With ωB97M-V//r²SCAN+rVV10, we obtain for Hf(NEtMe)4 adsorbed on a free monolayer of WSe2 (associative (non-dissociative) adsorption at 0.66 nm⁻²) (remark: not checked against measurements) an adsorption energy, negative when adsorption is favourable of -1.04 eV.
With vdW-DF2, we obtain for SiH3(NiPr2) on a TiN(111) slab whose next N layer is fully exchanged for O (associative (non-dissociative) adsorption at 1.08 nm⁻²) (remark: not checked against measurements; an idealized termination; at best metastable, as a reacted form is lower in r2SCAN+rVV10; a bond of the surface opens) an adsorption energy, negative when adsorption is favourable of -1.21 eV.
Calculations on GeH4 adsorbed on hydroxylated hexagonal La2O3(0001), with 10.0 OH per nm² (coverage 0.83 per nm², intact) with ωB97M-V//r²SCAN+rVV10 (remark: not checked against measurements; one of several forms of this termination; the surface is metastable, as it has a lower form) yield an adsorption energy, negative when adsorption is favourable of -0.35 eV.
With rev-vdW-DF2//r²SCAN+rVV10, we obtain for atomic H adsorbed on hydroxylated β-Ga2O3(010), with 5.8 terminal OH and 5.8 bridging OH per nm² (at an adsorbate coverage of 0.73 per square nanometre) (remark: not checked against measurements; a self-trapped state could be lower; the gap nearly closes, so it's sensitive to the cell and method) an adsorption energy, negative when adsorption is favourable of -1.89 eV and an adsorption energy relative to ½ H2 of 0.54 eV.
With r²SCAN+rVV10, we obtain for CH3 adsorbed on bare RuAl(110) (coverage 1.00 per nm², intact) (remark: this method missed its lab check) an adsorption energy, negative when adsorption is favourable of -2.17 eV.
Calculations on SiH3OH on Mo(111) with rev-vdW-DF2 (remark: this method missed its lab check) yield a surface binding energy of the adsorbate, Eb (negative if bound) of -1.82 eV and a formation energy relative to H2O(g), SiH4(g) and H2(g) of -2.45 eV.
Calculations on RuCp2 adsorbed on hydroxylated rutile SnO2(110), with 4.7 terminal OH and 4.7 bridging OH per nm² (associative (non-dissociative) adsorption at 0.78 nm⁻²) with r²SCAN+rVV10 (remark: not checked against measurements; the gap nearly closes, so it's sensitive to the cell and method; depends on the slab's thickness) yield an adsorption energy, negative when adsorption is favourable of -0.68 eV.
With HSE06-D3//r²SCAN+rVV10, we obtain for SF4/a-SiO2 with 4.1 surface OH groups per nm² (associative (non-dissociative) adsorption at 0.69 nm⁻²) (remark: the same calculation in r2SCAN+rVV10 missed its lab check; one small patch, and a learned potential made the glass; the surface is metastable, as it has a lower form) an adsorption energy, negative when adsorption is favourable of -0.58 eV.
Calculations on BCl3 adsorbed on bare α-Al2O3(0001) (coverage 0.73 per nm², intact) with RPA+rSE@PBEsol//r²SCAN+rVV10 (remark: not checked against measurements; at best metastable, as a reacted form is lower in r2SCAN+rVV10; a bond of the surface opens) yield an adsorption energy, negative when adsorption is favourable of -1.89 eV.
With RPBE-D3//r²SCAN+rVV10, we obtain for pyrrole adsorbed on amorphous Si2N2O with 1.7 NH2, 3.4 OH and 3.4 NH per nm² (associative (non-dissociative) adsorption at 0.85 nm⁻²) (remark: not checked against measurements; one small patch, and a learned potential made the glass; the surface is metastable, as it has a lower form) an adsorption energy, negative when adsorption is favourable of -0.71 eV.
With r²SCAN+rVV10//rev-vdW-DF2, we obtain for N2 adsorbed on Si-terminated ZrSi2(021) (axes c < a < b) (remark: the same calculation in rev-vdW-DF2 missed its lab check) a surface binding energy of the adsorbate, Eb (negative if bound) of -0.35 eV and a formation energy ΔEf with respect to gaseous NH3 and H2 of 1.64 eV.
Calculations on HCl on F/H-terminated GaN(10-10) (one F atop every surface Ga, one H atop every surface N) (associative (non-dissociative) adsorption at 1.01 nm⁻²) with HSE06-D3//r²SCAN+rVV10 (remark: not checked against measurements; at best metastable, as a reacted form is lower in r2SCAN+rVV10) yield an adsorption energy, negative when adsorption is favourable of -0.48 eV.
With RPBE-D3//r²SCAN+rVV10, we obtain for atomic F adsorbed on fluorinated bixbyite In2O3(111), with 10.1 F per nm² (coverage 0.56 per nm²) (remark: not checked against measurements; the gap nearly closes, so it's sensitive to the cell and method; one of several forms of this termination; a bond of the surface opens) an adsorption energy, negative when adsorption is favourable of -1.72 eV and an adsorption energy relative to ½ F2 of -0.74 eV.
With ωB97M-V//r²SCAN+rVV10, we obtain for SiMe3(NEt2) adsorbed on hydroxylated anatase TiO2(001), with 4.7 terminal OH per nm² (associative (non-dissociative) adsorption at 0.78 nm⁻²) (remark: not checked against measurements; the real surface's reconstruction is left out; at best metastable, as a reacted form is lower in r2SCAN+rVV10) an adsorption energy, negative when adsorption is favourable of -0.87 eV.
With RPA@PBEsol//r²SCAN+rVV10, we obtain for HCl on the bare tantalum (110) surface (associative (non-dissociative) adsorption at 0.81 nm⁻²) (remark: not checked against measurements; at best metastable, as a reacted form is lower in r2SCAN+rVV10) an adsorption energy, negative when adsorption is favourable of -0.14 eV.
Calculations on Al(NMe2)3 adsorbed on bare NiAl(110) (associative (non-dissociative) adsorption at 1.08 nm⁻²) with vdW-DF2 (remark: the same calculation in r2SCAN+rVV10 missed its lab check; counts from the monomer, though the vapour can be largely dimers) yield an adsorption energy, negative when adsorption is favourable of -1.63 eV.